With hybrid DFT (HSE06), we obtain for Be4Si3GeP2Sb2As4 (space group P1) (remark: doubtful: it includes the strain energy of another functional's geometry) a ΔE_mix vs. P1 Be2Ge2PSbAs2 and P1 Be2Si2PSbAs2 of -1.813 meV atom⁻¹.